crystal  symmetry  case  functional  mean distance to the nearest neighbour [Å]  distance between the film's outermost nuclei [Å]  shortest distance between two atoms [Å]
intermetallic Zr4CuGa(1 0 1) surface  P4/mcc, tetragonal  4.1 Å film  DFT (r2SCAN)  2.721  2.616  2.535
intermetallic Zr2Co2Cu(1 0 1) surface  P4/mbm, tetragonal  12.2 Å film  DFT (r2SCAN)  2.459  11.16  2.308